{"formula": "BaAu3Si2", "sg": "C2/m", "xc": "DFT (r2SCAN)", "absorption cross section per particle volume (C_abs/V) for a small sphere immersed in water, 400 to 700 nm [μm²/μm³]": 17, "absorption cross section per particle volume (C_abs/V) for a small sphere immersed in water, 700 to 1350 nm [μm²/μm³]": 5.0}
{"formula": "tetragonal Na2MnOsO6", "sg": "I4/m", "xc": "r2SCAN+U", "real part of the relative permittivity at 633 nm": 9.3, "ε2 at 633 nm": 4.0}